{"formula": "AgBa2Si", "sg": "R3m", "xc": "MS-B86bl", "density of states within about 0.2 eV of the Fermi energy [states/eV per atom]": 0.568, "average band velocity magnitude at E_F [10⁵ m/s]": 3.019}
{"formula": "RhIn2", "sg": "Cmc21", "xc": "GGA-PBEsol", "density of states within about 0.2 eV of the Fermi energy [states/eV per atom]": 0.424, "VRH shear modulus G [GPa]": 32.15, "VRH Young's modulus [GPa]": 86.68, "Hill-averaged Poisson ratio": 0.348, "longitudinal sound velocity v_l (polycrystalline) [km/s]": 4.035, "polycrystalline transverse sound velocity [km/s]": 1.948}
{"formula": "Ga5N3P2", "sg": "R3m", "xc": "GGA-PBEsol", "density of states within about 0.2 eV of the Fermi energy [states/eV per atom]": 0.050}
{"formula": "AlCaSb", "sg": "I4/mmm", "case": "in the CaMgSb lattice", "xc": "DFT-LDA", "density of states within about 0.2 eV of the Fermi energy [states/eV per atom]": 0.521}
{"formula": "fcc Cu", "case": "+2% [001] uniaxial strain", "xc": "HISS", "density of states within about 0.2 eV of the Fermi energy [states/eV per atom]": 0.209, "average band velocity magnitude at E_F [10⁵ m/s]": 15.55}
{"formula": "RuTa3", "sg": "Pm-3n", "case": "in the Mo3Ru lattice", "xc": "LAK", "density of states within about 0.2 eV of the Fermi energy [states/eV per atom]": 0.549}
{"formula": "GaInCd2Ag4", "sg": "Cmmm", "xc": "r²SCAN", "density of states within about 0.2 eV of the Fermi energy [states/eV per atom]": 0.252}
{"formula": "HfFe5", "sg": "F-43m", "case": "at 5 GPa", "xc": "r²SCAN+SOC", "density of states within about 0.2 eV of the Fermi energy [states/eV per atom]": 0.376, "maximum local spin moment [μ_B]": 3.031, "highest atom-resolved orbital moment m_L in absolute value [μ_B]": 0.044}
{"formula": "Sn2Zn", "sg": "C2/m", "xc": "MS-PBEl", "density of states within about 0.2 eV of the Fermi energy [states/eV per atom]": 0.470, "average band velocity magnitude at E_F [10⁵ m/s]": 11.58}
{"formula": "AlCuCoTa", "sg": "Pmm2", "xc": "HSE12", "density of states within about 0.2 eV of the Fermi energy [states/eV per atom]": 0.377, "average band velocity magnitude at E_F [10⁵ m/s]": 4.987}
{"formula": "TaW", "sg": "Pmm2", "xc": "r²SCAN", "remark": "doubtful: the average over energy may be far from the value at the Fermi level itself, and can even change the other way", "density of states within about 0.2 eV of the Fermi energy [states/eV per atom]": 0.861}
{"formula": "Zr3SSe3Te2", "sg": "P3m1", "xc": "r²SCAN", "density of states within about 0.2 eV of the Fermi energy [states/eV per atom]": 0.180}